Simulation summary

Calculations on Ni$_\text{Si}$ in 4H-silicon carbide (4H polytype, charge -2, spin 1, on the hexagonal site of Si, about C3v symmetry, nucleus: Si with 4 C at 1.82 to 1.91 Å, 3.1 Å from the atom with the most spin, mean of 3 alike) with r2SCAN on HSE06 geometries yield a net spin on the atom (in its Voronoi cell) of 0.001 electrons.

With r2SCAN-D4//ωB97X-D3(BJ), we obtain for the vapor-phase elimination of atomic I from BH$_{2}$I to give BH$_{2}$ (remark: not checked against measurements) a bond dissociation energy at 0 K of 3.63 eV.

Calculations on one impact of a neutral 50 eV Ar atom on Cl-terminated Si(100)-(2×1) (one Cl per dimer atom) (incident at 75° from the normal, on a line that passes 1.52 Å from Cl 1.9 Å above the top and 0.90 Å from Cl 1.9 Å above the top, slab at 0 K) with r2SCAN molecular dynamics (remark: one trajectory, not a mean) yield a kinetic energy of the atoms that stay (at the run's end, after 430 fs) of 3.42 eV, a gain in potential energy (at the run's end, after 430 fs) of 2.92 eV and an energy carried off by the damping that stands for the surrounding solid (at the run's end, after 430 fs) of 2.53 eV.

Calculations on a top Hf atom (originally bonded to 6 O) carrying 2 tfac (the surface has 2 H on its O atoms; tfac = trifluoroacetylacetonate) on clean m-HfO$_{2}$($\bar{1}$11) (1.31 nm² slab cell) with r2SCAN+rVV10 (remark: a state may be metastable) yield a Bader charge of the Hf atom of 2.76 e, a total Bader charge of the ligands of -1.52 e, an outward displacement of the Hf atom of 0.03 Å, a length of the Hf atom's shortest bond to the surface of 2.05 Å and a number of the Hf atom's remaining bonds to the surface of 5.

Calculations on tetrakis(dimethylamido)hafnium adsorbed on a full inhibitor layer of trimethoxy(propyl)silane (bound by Si(nPr)(OMe)3 + H* → SiC5H13O2* + CH4O; 2.5 per nm²) on amorphous HfO2 with 6.7 OH per nm² (1.19 nm² cell, gas at 10 Pa) with transition-state theory on ωB97M-V//r2SCAN+rVV10 (remark: not checked against measurements; one patch of a glass that a learned potential made; with estimated vibrations) yield a log10 of the equilibrium fractional coverage by the intact molecule, ignoring reactions (250 °C) of -8.6.

With B2GP-PLYP-D3(BJ)//ωB97X-D3(BJ), we obtain for the gas-phase dissociative ionization e⁻ + GaMe2(OiPr) → GaMe2 + OiPr⁺ (rearranged) + 2 e⁻ (remark: not checked against measurements) a thermochemical threshold energy at 0 K of 9.82 eV.

Calculations on m-phase Hf$_{0.5}$Zr$_{0.5}$O$_{2}$ (P21/c) with a titanium content of 6.25% of all cations (ε$_{xx}$ = ε$_{yy}$ = +1% referred to the polar phase's (111) plane, this phase's own lowest-energy orientation, one SQS realization, Hf$_{15}$Zr$_{15}$Ti$_{2}$O$_{64}$) with r2SCAN+rVV10 yield a density of 8.172 g/cm³ and an effective polar phonon frequency of 335 cm-1.

With RPBE on r2SCAN geometries, we obtain for Si$_\text{V}$ in vanadium aluminum carbide (V$_{2}$AlC) (P6$_{3}$/mmc) (remark: not checked against measurements) a solution energy (against bulk Si and bulk V) of 2.73 eV.

With LAK on r2SCAN geometries, we obtain for the O atom (of those within 4 Å) whose 1s level changes most at an O vacancy holding one H (charge +1) in underdense amorphous InGaZnO$_{4}$ of density 4.75 g/cm³ (remark: such values missed their lab check; a learned potential made the glass; some sites include a lasting rearrangement of the glass) a size of the quadrupole coupling C_Q of ¹⁷O (mean over the 3 sites where it's bonded to 2 In and 1 Zn) of 5.27 MHz, a size of the quadrupole coupling C_Q of ¹⁷O (mean over the 4 sites where it's bonded to 1 In, 1 Ga and 1 Zn) of 4.27 MHz and a size of the quadrupole coupling C_Q of ¹⁷O (mean over the 3 sites where it's bonded to 1 In and 3 Zn) of 2.05 MHz.

Calculations on an N dangling bond (backed by three Ga) near the interface of Al2O3 on GaN(0001) (1.1 Å into the GaN from interface 2, the N face, (000-1), of GaN against Al2O3, total charge 0, reaction: N-H + H′2 → N-H′ + HH′) with RPBE (remark: one path at one site in one model; not checked against measurements) yield an energy of the initial state relative to the neutral passivated site alone and H2 in the gas of 1.89 eV, an energy of the transition state relative to the neutral passivated site alone and H2 in the gas of 3.57 eV and an energy of the final state relative to the neutral passivated site alone and H2 in the gas of 1.88 eV.

Calculations on Co at the (11-23)[1-100] symmetric tilt grain boundary in hcp Ru (one solute atom per 0.83 nm²) with DFT (r2SCAN) (remark: only its sign was checked against measurements; the host has moments that may be an artifact) yield a Rice-Wang change in the work of separation per solute atom (negative if embrittling) (solute at its most stable site on either fracture surface) of -0.55 eV and a change in the work of separation per area (solute at its most stable site on either fracture surface) of -0.11 J/m².

Calculations on the Br$_{2}$ + GaCl$_{2}$(NH$_{2}$)(H$_{2}$O) reaction yielding NH$_{2}$Br + GaBrCl$_{2}$(H$_{2}$O) in water (in pure water, 1 M undissociated molecules, continuum solvation only) with DLPNO-CCSD(T)/CBS//B3LYP-D4 plus ωB97M-V/SMD solvation (remark: checked against only a few measurements) yield a Gibbs energy of reaction at 25 °C of 37.7 kJ/mol.

With HSE06 ΔSCF on r2SCAN+rVV10 geometries, we obtain for a Si atom (in C4H15HfN2O3Si; bonded to H, O and 2 N) of the adsorbed product of the step Hf-O-H* + SiH(NMe2)3 → Hf-O-SiH(NMe2)2* + HNMe2 (earlier: HfCl4 binds at O-H and loses Cl as HCl, then H2O replaces the grafted group's Cl with OH, releasing HCl (three times)) on OH-terminated α-cristobalite SiO$_{2}$(101) bearing 4.9 single Si–OH groups per square nanometer (adsorbed at an areal density of 0.61/nm²) (remark: not checked against measurements; the product may have lower forms) a core-level Si 2p3/2 binding-energy shift (relative to Si bonded to H and 3 N in gaseous SiH(NMe2)3) of 1.01 eV.

Calculations on the gas-phase reaction InH2I → InH + HI with PBE0-D3(BJ) (remark: not checked against measurements) yield an activation enthalpy at 298 K (one step) of 156.0 kJ/mol and an activation entropy at 298 K and 1 bar (one step) of 8 J/(mol K).

With hybrid DFT (HSE06), we obtain for V$_\text{In}$ in bixbyite indium oxide (charge -2, spin 1/2, on the In site with 6 O at a mean 2.19 Å, about C1 symmetry, nucleus: In with 6 O at 2.07 to 2.28 Å, 2.28 Å from the atom with the most spin) (remark: this charge is never the stable one) a quadrupole coupling eQVzz/h of ¹¹⁵In of -123 MHz, a field-gradient asymmetry η of 0.41, a net spin on the atom (in its Voronoi cell) of -0.006 electrons, a net s spin on the atom (in its PAW sphere) of -0.005 electrons, a net p spin on the atom (in its PAW sphere) of -0.005 electrons and a net d spin on the atom (in its PAW sphere) of 0.001 electrons.

With DFT-PBEsol, we obtain for randomly distributed N vacancies in tantalum nitride (TaN) (P$\bar{6}$m2) (N-site fraction 24%, overall site fraction 11.8/100) a shortest distance from N to the nearest N of 2.81 Å, a shortest distance from N to the nearest Ta of 2.12 Å and a shortest distance from Ta to the nearest Ta of 2.51 Å.

With r2SCAN+rVV10//rev-vdW-DF2, we obtain for the reaction Mo((CH3)3CN)2(N(CH3)2)2* → Mo((CH3)3CN)(N(CH3)2)2* + (CH3)3CN* on Mo(110) precovered with 4.6 O per nm² (slab cell with a surface area of 1.75 nm²) (remark: the same calculation in rev-vdW-DF2 missed its lab check on clean surfaces' barriers) an activation barrier from the adsorbed reactant of 0.46 eV, an energy of the transition state relative to the gas-phase reactant of -4.25 eV and an energy of the transition state less that on the clean surface, both relative to the gas of 0.56 eV.

With PBEsol ΔSCF on r2SCAN+rVV10 geometries, we obtain for a C atom (in CH3; bonded to 3 H, and to Ga of the surface) of reacted InMe3 (split into C2H6In (on As) and CH3 (on Ga)) on clean GaAs(110) surface (adsorbed at an areal density of 0.74/nm²) (remark: not checked against measurements; other products may be lower) a core-level C 1s binding-energy shift (relative to C bonded to 3 H and In in gaseous InMe3) of -1.38 eV.

With a collision-limit estimate on ωB97M(2)//PBE0-D3(BJ), we obtain for the gas-phase reaction ZrF(OH)3 → ZrF(OH)2 + OH (remark: not checked against measurements) a log10 of an upper bound on the high-pressure rate constant in s⁻¹ (200 °C) of -40.5, a log10 of an upper bound on the high-pressure rate constant in s⁻¹ (300 °C) of -30.5 and a log10 of an upper bound on the high-pressure rate constant in s⁻¹ (400 °C) of -23.5.

Calculations on a suspended (100)-oriented film, 0.71 nm in thickness, of cobalt disilicide (CoSi$_{2}$) (Fm$\bar{3}$m) (5 atomic layers, Si-terminated on both sides, ordered F adlayer of 7.1 atoms/nm² on the top surface) with PBEsol on rescaled r2SCAN geometries yield a density of states at the Fermi level (per atom of the conductor) of 0.432 states/(eV atom).

Calculations on interstitial H in a stack of amorphous SiO2 between TaN(001) electrodes with 4.0 more O per nm² (1.6 Å from the electrode's outer plane at interface 1, 8.0×10¹³ per cm²) with LAK (remark: one site in one model; not checked against measurements) yield a formation energy at the electrode's Fermi level (against H2 molecules) of -0.03 eV.

Calculations on SiClN(CH$_{3}$)$_{2}$ adsorbed on the Co/Si-terminated CoSi(100) surface with rev-vdW-DF2 (remark: this method missed its lab check) yield a formation energy (against CH4(g), NH3(g), SiH4(g), HCl(g) and H2(g)) of -0.90 eV.

With rev-vdW-DF2, we obtain for a CH overlayer on the Si-terminated (011) face of PtSi (b < a < c axis setting) (slab cell with a surface area of 1.58 nm²) (remark: the surface itself rearranges) a work function (7.6 per nm²) of 4.24 eV, a mean Bader charge per adsorbate (7.6 per nm²) of -1.32 e, a work function (8.2 per nm²) of 4.21 eV, a mean Bader charge per adsorbate (8.2 per nm²) of -1.29 e, a work function (10.1 per nm²) of 4.00 eV and a mean Bader charge per adsorbate (10.1 per nm²) of -1.36 e.

Calculations on an O vacancy occupied by two H in amorphous Ga$_{2}$O$_{3}$ (8 sites able to capture electrons sampled, E$_{F}$ − E$_{CBM}$ = 0) with hybrid DFT (HSE06) (remark: a learned potential made the glass; not checked against measurements) yield a share of sites whose stable charge is 0 of 100 %.

Calculations on an O atom (bonded to 3 In and 1 Zn; 3.19 Å from the defect) at an O vacancy (charge 0; the missing O was bonded to 3 In; nearest metals In at 2.0 Å, In at 2.1 Å, In at 2.3 Å, In at 2.9 Å and Zn at 3.2 Å) in amorphous indium gallium zinc oxide with an atomic ratio of In:Ga:Zn = 10:1:1 with HSE06 on r2SCAN geometries (remark: such values missed their lab check; a learned potential made the glass; it may ionize in a larger cell) yield a quadrupole coupling C_Q of ¹⁷O of 1.71 MHz.

With r2SCAN+rVV10 + harmonic transition-state theory on rescaled rev-vdW-DF2 geometries and vibrations, we obtain for N out-diffusion at the Al/Ni-terminated NiAl(110) surface (1.4 N nm⁻², initial state: lowest-energy site 2.15–4.3 Å deep, final state: lowest-energy site ≤ 2.15 Å deep) (remark: not checked against measurements) a log10 of the rate constant in s⁻¹ (200 °C) of 7.6, a log10 of the rate constant in s⁻¹ (300 °C) of 8.5 and a log10 of the rate constant in s⁻¹ (400 °C) of 9.2.

Calculations on Nb on Si's site in β-Si3N4 (P63/m) (in the growth that favours it most, with chemical potentials relative to the elements of -1.63 eV for Nb and -1.6 eV for Si) with r2SCAN with HSE06 band edges (remark: an unsure finite-size correction; not checked against measurements) yield a formation energy with Fermi level at valence band top (charge -4) of 22.70 eV and a formation energy with Fermi level at valence band top (charge -5) of 28.84 eV.

With DFT (r2SCAN), we obtain for monoclinic (P21/c) HfO$_{2}$ where Nb occupies 3.12% of the cation sites and N occupies 1.56% of the anion sites (fully relaxed, single Hf$_{31}$NbO$_{63}$N SQS) (remark: not checked against measurements) an energy relative to the polar Pca21 phase of -65.3 meV per formula unit.

Calculations on free-standing α-Al$_{2}$O$_{3}$ in the corundum structure (R$\bar{3}$c, (01$\bar{1}$2) slab, thickness = 8 cation layers) (indices based on a 4.8 × 4.8 × 13.0 Å unit cell, +2% in-plane biaxial strain, no adsorbates) with r2SCAN+rVV10 (remark: not checked against measurements) yield a surface energy (mean of both faces, relative to the equally strained crystal) of 2.1 J/m², an energy relative to the bulk α (corundum, R-3c) phase without strain of 446.1 meV per cation, an energy of the equally strained crystal that it was cut from relative to the bulk α (corundum, R-3c) phase without strain of 25.0 meV per cation and a magnitude of the difference between its faces' vacuum levels of 0.00 eV.

With ωB97X-D3(BJ), we obtain for the gas-phase addition pathway from WO$_{2}$Cl$_{2}$ + CH$_{3}$OH to WO(CH$_{3}$O)(OH)Cl$_{2}$ a Hirshfeld charge on the W in the product of 0.78 e.

With r2SCAN+rVV10, we obtain for polar orthorhombic (Pca21) ZrO2 with Sc on 6.25% of the cation sites and compensating vacancies on 1.56% of the O sites (stress-free, one quasi-random Zr30Sc2O63 cell, uniform polarization reversal through the tetragonal structure) a volume per cation site (at the transition state) of 33.85 Å³ and a computed band gap (at the transition state) of 4.2 eV.

With DFT (r2SCAN), we obtain for a pair of substitutional magnesium (replacing copper) and interstitial carbon atoms in copper (Cu) (Fm$\bar{3}$m) (supercell of 108 sites, pair distance 3.03 Å, 3 shared host neighbours, C with 6 neighbouring Cu) a shortest C-Cu distance of 1.91 Å.